Calculated properties

When a C atom (in C3H9AlNO; bonded to 3 H and C; one of 2 alike) of the adsorbed product of the step O-AlMe(OiPr)* + NH3 → O-Al(NH2)(OiPr)* + CH4 (earlier: AlMe2(OiPr) monomer binds at O-H and loses Me as CH4) on α-cristobalite SiO2(101) with 4.9 single silanols per nm² (coverage 0.61 per nm²) is calculated with PBEsol ΔSCF on r²SCAN+rVV10 geometries (remark: not checked against measurements; the product may have lower forms), the C 1s core-level shift (CLS) referenced to the C atom with 3 H and one C as neighbors in an isolated AlMe2(OiPr) molecule is -0.28 eV.